Calculated properties

Calculations on VWN2 (space group #160) with r2SCAN yield a formation energy of -0.8 eV per atom.

Calculations on CdPoO3 (space group #33) with r2SCAN+rVV10 yield a net magnetic moment of 0.0 μB per atom.

With r2SCAN, we obtain for calcium-intercalated graphite (CaC6) a volume of 10 Å³ per atom.

Calculations on LuAgBr4 (space group #13) with r2SCAN+rVV10 yield a formation energy of -1.5 eV per atom.

With r2SCAN+U, we obtain for SrLaV2O6 (space group #1) a formation energy of -3.1 eV per atom.

With r2SCAN+rVV10, we obtain for TlBaBiSnTe5 (space group #36) a bulk modulus of 26 GPa.

With PBE, we obtain for Sm2Rh15 (space group C2/m) (remark: 4f levels left out) a computed band gap of 0.0 eV.

Calculations on CoVO(PO4) (space group #15) with r2SCAN+rVV10 yield a volume of 11 Å³ per atom.

With HSE06, we obtain for Ta4O7Cl5 (space group Cmmm) a computed band gap of 1.8 eV.

With G₀W₀@r2SCAN (with r2SCAN's spin-orbit coupling added), we obtain for Ba2Mg3As2Te2 (space group #10) a computed least direct gap by G0W0 with spin-orbit coupling of 2.42 eV and a computed excess of the least direct gap over the band gap by G0W0 with spin-orbit coupling of 0.00 eV.

With r2SCAN+rVV10, we obtain for HgSe3S3 (space group #2) a net magnetic moment of 0.0 μB per atom.

With HSE06, we obtain for Rb2LiYBr6 elpasolite (space group #225) a computed band gap of 5.3 eV.

With DD-r2SCANH with spin-orbit coupling, we obtain for Li2BaP2O7 (space group #35) an excess of the least direct gap over the band gap by DD-r2SCANH of 0.43 eV.

With r2SCAN, we obtain for Mn5CoGa2 (space group P-4m2) a volume of 14 Å³ per atom.

Calculations on NaRuF4 (space group #43) with HSE06 yield a computed least direct gap of 2.61 eV.

Calculations on ordered TlBr0.5Cl0.5 (space group #31) with r2SCAN+rVV10 yield a density of 6.99 g/cm³, an energy above competing phases of 17 meV/atom and a cohesive energy of 2.94 eV/atom.

Calculations on HoWB4 (space group #65) with PBE yield a formation energy of -0.6 eV per atom.

Calculations on TlCl (space group #194) with r2SCAN yield a net magnetic moment of 0.0 μB per atom.

With PBE, we obtain for scheelite-type ZrGeO4 a formation energy of -2.5 eV per atom.

With r2SCAN, we obtain for CaMn2C2 (space group #139) a largest atomic moment of 1.90 μB, a magnetisation of 0.00 T, a size of the spin polarisation at Fermi level of 0.0 % and a lead of parallel spins over the best other order of -8 meV per magnetic atom.

With r2SCAN, we obtain for vacancy-ordered double perovskite Cs2TeBr6 a density of 4.27 g/cm³, an energy above competing phases of -113 meV/atom and a cohesive energy of 2.54 eV/atom.

With PBEsol+DMFT at 600 K, paramagnetic, we obtain for CrTiO3 (space group #9) (double counting: following, kelvin: 600) a paramagnet's largest lasting local moment along one axis by DMFT of 2.9 μB and a largest instantaneous local moment along one axis by DMFT of 3.02 μB.

Calculations on FeAl(BO3)2 (space group #148) with r2SCAN+U yield a shear modulus of 124.4 GPa and a Young's modulus of 312 GPa.

Experiment gives Bi (A7, R-3m) a density of 9.8 g/cm³ (293 K). Experiment gives Bi (R-3m) a cohesive energy of 50 kcal/mol (298 K). With r2SCAN+rVV10, we obtain for Bi (space group #229) a density of 11.36 g/cm³, an energy above competing phases of 187 meV/atom, a cohesive energy of 2.36 eV/atom and a states at Fermi level of 0.62 per eV per atom.